Calculated properties

Formula; Symmetry; Case; Theory; Remark; Result
gas-phase reaction cyclo[C(CH2CH3)CH2CH2CH2CH] → cyclo[C(CH2CH3)CHCH2CHCH] + H2; -; -; transition-state theory on ωB97M-V//PBE0-D3(BJ) with Lindemann falloff; this method missed its lab check on main-group rates; log10 of the rate constant in s⁻¹ at 300 °C in 100 Pa of N2 -10.0
gaseous Pt(CO); -; name: carbonylplatinum; ωB97M-V//ωB97X-D3(BJ); unsure, as CCSD(T) disagrees; ionization energy (adiabatic) 8.88 eV
isolated system of one neutral arsenic atom and one neutral rubidium atom; -; head-on approach along the lowest potential curve found, at the stated c.m. energy; scalar-relativistic LDA; not checked against measurements; "apsis of the collision at 1000 eV 0.614 Å; apsis of the collision at 3000 eV 0.4299 Å"
N occupying the oxygen site in amorphous 1:3:2 In-Ga-Zn oxide; -; O site, defect-free cell: d(O–Ga) = 1.79 Å, d(O–Zn) = 1.94, 2.10 Å, d(O–In) = 2.41 Å; HSE06 (relaxed in HSE06); "a learned potential made the glass; not checked against measurements, and a related check on crystals missed; one site in one model; includes a lasting rearrangement of the glass"; correlation energy U including structural relaxation -0.21 eV
the aqueous equilibrium [MoO2(PO4)(OH)(H2O)]²⁻ + H3PO4 ⇌ [MoO2(HPO4)(H2PO4)(OH)(H2O)]²⁻; -; ligand, in any protonation state: phosphate; LC-ωPBE-D3(BJ)/SMD//B3LYP-D4 with no outer waters; not checked against measurements, and ωB97M-V/SMD's mean absolute error on binding constants is 8.1 log units; common logarithm of the reaction equilibrium constant at 25 °C 7.1
β-Si3N4(0001) with 6.0 OH and 6.0 NH per nm²; -; reaction O-H* + Hf(NEtMe)4 → O-Hf(NEtMe)3* + HNEtMe (Hf(NEtMe)4 = tetrakis(ethylmethylamido)hafnium), 1.50 nm² cell, gas at 10 Pa; transition-state theory on HSE06-D3(BJ)//r2SCAN+rVV10; "r2SCAN+rVV10 missed its lab check on sticking probabilities; an upper limit; no saddle was found; the slab has a lower form"; decadic logarithm of the reaction probability per incident molecule at 250 °C 0.0
an SnS-type monolayer of GeSe; -; at -2% strain along the armchair axis with the other axis held, uniform polarization reversal at fixed lattice, at the transition state; r2SCAN+rVV10; not checked against measurements; "closest Ge–Se contact around 5-coordinate Ge 2.48 Å; max d(Ge-Se) for CN(Ge) = 5 3.31 Å"
grain boundary self-diffusion along the (11-24)[1-100] symmetric tilt boundary in hcp Ru; -; -; RPBE; the same calculation in r2SCAN missed its lab check; "E_m(V_Ru) along [1-100] 1.52 eV; E_m(V_Ru) along [22-4-3] 1.26 eV; Ru self-interstitial E_m ∥ [1-100] 1.85 eV; Ru self-interstitial E_m ∥ [22-4-3] 1.27 eV"
CH2/θ-CuAl2(001) (Al-terminated); -; -; rev-vdW-DF2; this method missed its lab check; formation energy w.r.t. CH4(g) + H2(g) 0.26 eV
BN; F-43m; Ta on B's site, charge +2, no free-carrier scattering, 1e20 defects/cm³; r2SCAN + T-matrix and Boltzmann transport; "this method missed its lab check on dopants that give free carriers; the defect's scattering is probably a little low"; "κ_L reduction at room temperature 71 %; defect-induced thermal resistivity at room temperature 2.9 m K/kW"
MoTaN; P4/nmm; -; LAK; "not checked against measurements; the lattice has imaginary phonons at 295 K in one or more functionals"; "Sharvin conductance per unit area through the (001) plane 0.197 ×10¹⁵ S/m²; Sharvin conductance per unit area through the (100) plane 0.729 ×10¹⁵ S/m²; Sharvin conductance per unit area through the (110) plane 0.641 ×10¹⁵ S/m²; Sharvin conductance per unit area through the (101) plane 0.681 ×10¹⁵ S/m²; Sharvin conductance per unit area through the (111) plane 0.623 ×10¹⁵ S/m²; orientation-averaged ballistic conductance per unit area 0.559 ×10¹⁵ S/m²"
second transition state in the aqueous cleavage of the P-O bond of PO(OH)2-OSi(OH)3 (a cluster model of phosphosilicate glass) by F⁻; -; "3 further explicit waters, etchant at 1 mol/L, associative path; at this point: P-O breaks and H transfer"; B3LYP-D4/C-PCM; -; "d(P–O) for the bond to the leaving group 2.150 Å; magnitude of the imaginary vibrational frequency 175 1/cm"
bare Cu(100) substrate; -; ordered monolayer of the phosphonic acid C12H27O3P (R-PO(OH)2 → RPO3* + H2, R = dodecyl), molecules packed at 3.94 per nm², 1 to a cell; r2SCAN+rVV10 on rev-vdW-DF2 geometries; not checked against measurements; "reaction energy per molecule relative to the uncoated surface and gas-phase molecules (negative = favorable) -2.61 eV; WF of the uncoated surface 4.66 eV"
isolated system of one neutral silicon atom and one neutral ruthenium atom; -; lowest electronic state found, relative to the separated-atom limit; scalar-relativistic CCSD(T); not checked against measurements; "interaction energy at a separation of 1.8 Å -2.469 eV; interaction energy at a separation of 2 Å -3.890 eV"
amorphous In-Zn oxide (In:Zn = 1:1); -; In atom (bonded to 5 O at 2.08 to 2.42 Å), defect-free, quenched sample 2; DFT-r2SCAN; "such values missed their lab check, which had only other elements; a learned potential made the glass"; "¹¹⁵In NMR quadrupolar coupling parameter C_Q 175 MHz; electric field gradient asymmetry parameter 0.50"
magnesium-doped wurtzite ZnO (16.7% of cation sites); -; stress-free, Zn40Mg8O48 SQS supercell, one configuration, monodomain; DFT (LDA); the same calculation in r2SCAN+rVV10 missed its lab check; "piezoelectric coefficient d33 12.8 pm/V; piezoelectric coefficient d31 -6.3 pm/V; piezoelectric coefficient d15 -13.1 pm/V; clamped-film piezoelectric coefficient d33,f along c 6.13 pm/V"
methyl-functionalized amorphous SiO2 (model of SiOCH) with 2.8 Si-CH3/nm² and 1.4 OH/nm²; -; "reaction Ru(tmm)(CO)3 → Ru(tmm)(CO)2* + CO (Ru(tmm)(CO)3 = tricarbonyl(trimethylenemethane)ruthenium) at a full inhibitor layer of (dimethylamino)dimethyl(3,3,3-trifluoropropyl)silane (bound by SiMe2(C2H4CF3)(NMe2) + H* → SiC5H10F3* + C2H7N; 0.7 per nm²), cell footprint 1.45 nm²"; optB88-vdW//r2SCAN+rVV10; "not checked against measurements; one patch of a glass that a learned potential made; the slab may have a lower form"; "ΔE‡ relative to the separated reactants 1.07 eV; activation energy E_a referenced to the adsorbed state 1.85 eV; change in transition-state energy on inhibition, inhibited minus uninhibited, most favourable site on each surface 0.12 eV; ΔE, separated reactants → adsorbed products 1.06 eV; E(separated products) − E(separated reactants) 1.28 eV"
Au-for-Mo substitution in a freestanding 2H-phase MoTe2 monolayer; -; -; dielectric-dependent range-separated hybrid r2SCAN; such values missed their lab check; "(1+/2+) defect level above the top of the valence band -0.08 eV; (1+/2+) defect level below the bottom of the conduction band 1.99 eV; charge-state transition energy E(+2/+1) on the absolute vacuum scale -5.48 eV; (0/1+) defect level above the top of the valence band 0.47 eV; (0/1+) defect level below the bottom of the conduction band 1.43 eV; charge-state transition energy E(+1/0) on the absolute vacuum scale -4.93 eV"
monoclinic hafnium dioxide; -; N incorporated on the O sublattice, lowest-energy structure taken separately for each charge; DFT-HSE06; "the supercell may bias an open shell's anisotropy; not checked against measurements"; "∂E^f/∂ε_biax, (001) plane, tensile ε > 0, q = +2, E_F = VBM -21 meV/%; strain coefficient of the formation energy for uniaxial stress along [100], tension positive, charge state q = +2, E_F = VBM 16 meV/%"
TiN (titanium mononitride); Fm-3m; Pd diffusion via vacancies, on the N sublattice, in a pair with one N vacancy; DFT-r2SCAN; this method missed its lab check; diffusion activation energy at constant vacancy concentration 3.56 eV
6-cation-layer rutile (P42/mnm) TiO2(101) slab in vacuum; -; 2×1 supercell, 1 H2O adsorbed on each surface per 50 Å² cell; r2SCAN+rVV10; not checked against measurements; "average bond length in cation layer 1 from the surface (averaged over both surfaces) 1.888 Å; average bond length in cation layer 2 from the surface (averaged over both surfaces) 1.940 Å; average bond length in cation layer 3 from the surface (averaged over both surfaces) 1.951 Å"
RuCl2(CO)3 adsorbed on the Al-terminated RuAl(100) surface; -; -; r2SCAN+rVV10//rev-vdW-DF2; "the same calculation in rev-vdW-DF2 missed its lab check; some starts fell apart, so it may be short-lived"; "adsorption energy E_ads (negative = bound) -4.58 eV; reaction energy of formation from solid ruthenium and the gases CH4, H2O, HCl and H2 2.20 eV"
the aqueous cleavage of the Al-O bond of AlF2(H2O)-OAl(OH)2(H2O) (a cluster model of Al2O3) by water; -; 3 further explicit waters, in pure water, hydrolysis; PBE0-D3(BJ)/SMD//B3LYP-D4; "this method missed its lab check; the metal has fewer neighbors than in many solids, so may react far more easily than its film; the metal may hold too few waters; ωB97M-V's barriers on metals are below measured ones; forms with a further bridge, which can be much lower, were left out"; "Δ‡G at 25 °C (greatest increase from the reactants or any preceding local minimum) 47.3 kJ/mol; per-bond log10 TST rate (rate in s⁻¹) in water alone at T = 25 °C 4.5"
ZrCl4/a-Al2O3 (7.2 F nm⁻²); -; intact molecule, surface coverage 0.90 nm^-2; r2SCAN+rVV10; "one small patch, and a learned potential made the glass; the surface is metastable, as it has a lower form; a bond of the surface opens"; "deformation energy of the surface 1.62 eV; deformation energy of the adsorbate 0.95 eV; interaction energy between the deformed adsorbate and the deformed surface -4.22 eV; nonlocal dispersion component of E_ads -0.55 eV; zero-point vibrational energy difference upon adsorption 0.04 eV; maximum harmonic frequency of the adsorbate 431 1/cm"